Calculated properties

rev-vdW-DF2 run on atomic C adsorbed on Al-terminated γ-TiAl(110) finished: smallest bond length between C of the adsorbate and Ti of the surface = 1.97 Å, smallest bond length between C of the adsorbate and Al of the surface = 2.01 Å
vdW-DF2 run on HfCp(NMe2)3 adsorbed on bare Ti(0001), coverage 0.84 per nm², intact (remark: at best metastable, as a reacted form is lower in r2SCAN+rVV10) finished: shortest C_ads–Ti_surf bond distance = 2.14 Å
vdW-DF2 run on aniline adsorbed on bare TiN(111), ending in Ti, molecular adsorption, coverage 1.08 nm⁻² (remark: the program warned about an electronic state) finished: shortest C_ads–Ti_surf bond distance = 2.11 Å
rev-vdW-DF2 run on SiICH3 on the mixed silicon/titanium-terminated Ti5Si3 (0001) surface (remark: the program warned about an electronic state) finished: smallest bond length between C of the adsorbate and Ti of the surface = 2.60 Å, smallest bond length between H of the adsorbate and Ti of the surface = 2.09 Å, smallest bond length between Si of the adsorbate and Ti of the surface = 2.42 Å, smallest bond length between I of the adsorbate and Ti of the surface = 2.80 Å, maximum C-H bond length within the adsorbate = 1.13 Å, C–Si bond length in the adsorbate = 1.92 Å
rev-vdW-DF2 run on CO/TiSi2(021) adsorption system (C49 phase, Si outermost layer, axes ordered a < c < b) finished: smallest bond length between C of the adsorbate and Ti of the surface = 2.09 Å, C–O bond length in the adsorbate = 1.16 Å
r2SCAN+rVV10 run on Ru(EtCp)2 adsorbed on bare anatase TiO2(101), molecular adsorption, coverage 0.52 nm⁻² finished: shortest C_ads–Ti_surf bond distance = 2.82 Å, largest Δr(Ru–C) upon adsorption = -0.019 Å, largest adsorption-induced change in C-C bond length = 0.013 Å
rev-vdW-DF2 run on CHCHCHC/TiSi(210) (Si termination, lattice parameters b < c < a) finished: smallest bond length between C of the adsorbate and Ti of the surface = 1.96 Å, smallest bond length between C of the adsorbate and Si of the surface = 1.87 Å, longest C-C bond length in the adsorbate = 1.43 Å, maximum C-H bond length within the adsorbate = 1.11 Å